SG4 run on V15Rh (space group Pm-3m) finished: density of states within about 0.4 eV of the Fermi level = 1.440 states/eV per atom
PBEsol run on SnSi5C2Ge4 (space group P1), neutral antisite Sn on the Si sublattice (site 5 of 5), 24-atom supercell (remark: doubtful: the cells may differ in a second way, such as a distortion that only some of them made, so their differences needn't come from the stated change) finished: mean outward shift of the defect site's first shell of neighbours = 0.248 Å, largest shift of a host atom = 0.655 Å
PBEsol run on Ti3Pd5 (space group P4/mmm), In incorporated on the Ti sublattice (next to 9 Pd and 5 Ti), 16.7% In substitution finished: density of states within about 0.4 eV of the Fermi level = 0.671 states/eV per atom
PBEsol run on Pt3In2 (space group P6_3/mmc), Co incorporated on the Pt sublattice, 1/24 substitution finished: density of states within about 0.4 eV of the Fermi level = 0.310 states/eV per atom, spin polarisation near the Fermi level = -25.04 %, net spin moment of the cell = 0.803 μB, largest spin moment on one atom = 1.081 μB
r2SCAN run on Zr2TaNbTe8 (space group P-3m1), neutral Zr vacancy, 36-atom cell, from the pure elements (remark: doubtful: it includes the strain energy of another functional's geometry) finished: formation energy = 5.00 eV
LDA run on HfMoSn2Se8 (space group C2/m) (remark: not the ground state) finished: magnetic moment = 0.02 μB/atom
HSEsol run on SrAu2Sn2 (space group P21/m), (010) surface, 9.2 Å film finished: theoretical band gap = 0.00 eV
BEEF-vdW run on Ru4CuAl5, (110)-oriented slab, roughly 9 Å in thickness, a {310} face of the cubic parent, outermost ruthenium substituted with iridium finished: work function = 4.68 eV